According to PBE, a (112̄0)-oriented rhombohedral ordered Mg₀.₂Zn₀.₈S surface in R3m (3.9-Å-thick slab) has an average distance from each atom to its closest neighbor of 2.278 Å, a vertical distance between the film's topmost and bottommost nuclei of 2.471 Å and a minimum atomic pair distance r_min of 2.256 Å.